First-principles data

Compound	Case	Theory	Remark	Core-level Rh 3d5/2 binding energy (from the Fermi level, calibrated to one measured line) [eV]	Core-level Rh 3d5/2 binding-energy shift (relative to the substrate's own line) [eV]
bare (111)-oriented rhodium surface	surface Rh atom (bonded to 9 Rh, and to O of the adsorbate; 0.1 Å above the adsorbate-free surface's top heavy atom; one of 3 alike) beside intact adsorbed O3, adsorbed at an areal density of 1.01/nm²	PBEsol ΔSCF on r²SCAN+rVV10 geometries	at best metastable, as a reacted form is lower	307.26	0.04